Simulation summary

formula	symmetry	case	theory	calculated band-gap energy [eV]
cubic Lu6AlGaN2	Fm-3m	same cell size and shape as Sc6AlGaN2	rVV10+SOC	0.00
Ba2Bi2O2S3	C2/m	-	optB88-vdW	1.59
tetragonal Cd2Hg2ZnS5	I-4m2	-	r²SCAN	0.89
rhombohedral SnBi2Se2Te2	R3m	(0001)-plane biaxial strain: -1.6%	optB86b-vdW	0.00